Computed values

- Rh5Pb [#65]: PET-OMat-S (machine-learned potential) bulk modulus 193 GPa
- Ni2TeSe6 [#162]: LDA density of states within about 0.4 eV of the Fermi level 0.550 states/eV per atom